Computed values

Ga2AlP3 (P3m1), (11-20) surface, 7.8 Å film
functional: PET-OMAD-S+D3(BJ) (machine-learned potential)
surface energy: 1.2 J/m2

Hf3CN2 (P-3m1), (10-10) slab, 5.6 Å film
functional: GGA-PBE
mean NN distance: 2.075 Å
slab thickness d between the centres of the outermost atoms: 4.212 Å
minimum nearest-neighbour distance: 2.026 Å